First-principles data

rocksalt cesium hydride; GGA-PBEsol; polycrystalline shear modulus in the Voigt-Reuss-Hill approximation 7.53 GPa; polycrystalline Young's modulus (Hill) 18.15 GPa; elastic stiffness coefficient c11 26.49 GPa; elastic stiffness coefficient c12 2.11 GPa; elastic stiffness coefficient c44 5.40 GPa; highest zone-center phonon frequency of the computed cell 489.7 cm-1
AlBNP (space group No. 156), biaxial ε∥ = +2.4%, (0001) plane; PET-MAD-S 1.6 (machine-learned potential); directionally averaged lattice thermal conductivity κL at 300 K 139.7 W/mK; κph(300 K) perpendicular to the c axis 157.6 W/mK; c-axis lattice thermal conductivity at 300 K 103.9 W/mK; direction-averaged lattice contribution to the thermal conductivity at 300 K with every element isotopically pure 142.6 W/mK
Ti2NbVN4 (space group Cmmm); GGA-PBEsol; Debye temperature ΘD from the average sound velocity 834.7 K
brucite (MgH2O2), -1% uniaxial deformation along [11-20]; GW (G0W0@PBE); theoretical band gap 7.48 eV